FeAu4PdSb [P4/mmm]
functional: r²SCAN
remark: not the ground state
energy of formation: 0.03 eV/atom

Mn2Fe2PdPt5Ni6 [Fmm2]
functional: BEEF-vdW
remark: doubtful: it includes the strain energy of another functional's geometry
energy of formation: -0.22 eV/atom

Al₂GaMg [I4̄m2, no. 119]
functional: PBEsol
energy of formation: -0.02 eV/atom

S₈SnTi₂Zr [P2, no. 3]
functional: r²SCAN+D3(BJ)
energy of formation: -1.34 eV/atom